| Formula | Space group | Case | Method | Remark | ²⁷Al nuclear quadrupole coupling constant (NQCC) [MHz] | ηQ |
|---|---|---|---|---|---|---|
| alpha-Al2O3 | R-3c | Ge on Al's site next to Hf on Al's site, charge +1, spin 1/2, about C3 symmetry, nucleus: Al with 6 O at 1.83 to 2.05 Å, 2.92 Å from the atom with the most spin, mean of 3 alike | HSE06 | this charge is never the stable one; the sign means little, as η is near 1 | 3.42 | 0.97 |